{"formula": "H_i defect in amorphous In-Ga-Zn oxide, cation ratio In:Ga:Zn = 3:2:1", "case": "S1 (174-atom structural model)", "xc": "DD-PBE0", "remark": "a learned potential made the glass; the activation energy is too high, to judge by measurements", "percolation barrier for migration, referenced to the deepest site, charge +1 [eV]": 1.21}